With DFT (r2SCAN), we obtain for FeV4 (space group I4/m) (at 6 GPa) an average volume per atom of 12 A^3/atom.
With hybrid DFT (HSE06), we obtain for AlMnOs (space group P4/nmm) (-2% uniaxial strain along [100]) an average volume per atom of 12 A^3/atom.
With GFN1-xTB (tight binding), we obtain for Ga2InP3 (space group I-4m2) (+1.5% biaxial strain in the (001) plane) an average volume per atom of 24 A^3/atom.
With GFN1-xTB (tight binding), we obtain for InAl3P4 (space group Pmm2) an average volume per atom of 23 A^3/atom.